Simulation summary

crystal & symmetry & system & method & result \\
\hline
MoTaS4 & P-6m2 & -2.4% biaxial strain in the (0001) plane & PBE+D3(BJ) & lattice constant a 3.149 Å; lattice constant c 12.08 Å; density 6.485 g/cm³; mean distance to the nearest neighbour 2.416 Å; shortest distance from Mo to its first shell of neighbours 2.398 Å; longest distance from Mo to its first shell of neighbours 2.398 Å \\
Sn2Ni9Eu & P4/mbm & - & PBE+U & lattice constant a 8.227 Å; lattice constant c 4.925 Å \\